H2O2 on unpassivated TiN(100), adsorbed as the whole molecule, 0.86 per square nanometre by r²SCAN+rVV10 (remark: at best metastable, as a reacted form is lower in r2SCAN+rVV10) => shortest bond length between an O atom of the adsorbate and an Ti atom of the surface 2.26 Å, shortest hydrogen bond donated by the adsorbate's O-H group, H···N distance 1.81 Å, largest Δd(O-H) on adsorption 0.033 Å, largest change in oxygen-oxygen bond length on adsorption 0.010 Å
Mo(CO)6 adsorbed on the clean anatase TiO2(101) surface, adsorbed as the whole molecule, 0.86 per square nanometre by r²SCAN+rVV10 => shortest bond length between an O atom of the adsorbate and an Ti atom of the surface 2.58 Å, largest Δd(Mo-C) on adsorption -0.026 Å
SiOCH(CH3)2 surface species on C54-TiSi2(131) with Si and Ti in the outermost layer (axis lengths a < b < c) by rev-vdW-DF2 => closest O(ads)–Ti(surf) contact 2.03 Å, nearest-neighbor distance from adsorbate Si to surface Si 2.41 Å, closest Si(ads)–Ti(surf) contact 2.75 Å, internal C-C bond length of the adsorbate 1.52 Å, length of the C–O bond in the adsorbed state 1.47 Å, length of the O–Si bond in the adsorbed state 1.84 Å